{"formula": "CsBa6Ti3Ru2O18", "sg": "P-3m1, no. 164", "xc": "r²SCAN+rVV10", "net magnetization [μB/atom]": 0.0}
{"formula": "silver ruthenium oxide (Ag8Ru8O27)", "sg": "R3m, no. 160", "xc": "r²SCAN", "highest magnetic moment on any atom [μ_B]": 1.27, "Js [T]": 0.27, "absolute value of the spin polarization at EF [%]": 85, "energy by which FM order is favored over the best competing order [meV per magnetic atom]": -17}